First-principles data

At the r²SCAN level, Cd6Zn4Se2TeS7 (Pm) (remark: doubtful: it includes the strain energy of another functional's geometry) shows a Cd₃Zn₂SeTe₄–Cd₃Zn₂SeS₄ mixing energy (R3m endmembers as reference) of 28.55 meV per atom.